CrLaP₂O₈ (space group P3̄, No. 147), neutral point defect Va_P, 36-atom simulation cell | GAM | total magnetization of the cell: 4 μ_B | highest spin magnetic moment among all atomic sites: 1.638 μ_B
VNbO₅ (space group Pnma, No. 62), point defect Au_V, 1/4 substitution | DFT (PBEsol) (remark: doubtful: the moment doesn't fit the electron count, so bands are partly filled on this k-mesh) | total magnetization of the cell: 1 μ_B | highest spin magnetic moment among all atomic sites: 0.288 μ_B